formula  system  theory  remark  ΔWF upon coating [eV]
unmodified copper (100)  ordered monolayer of the sulfonic acid C18H38O3S (R-SO3H → RSO3* + ½ H2, R = octadecyl), grafting density 5.26 molecules/nm², 2 per simulation cell  rev-vdW-DF2  this kind of calculation missed its lab check; such changes were mostly too negative  -0.62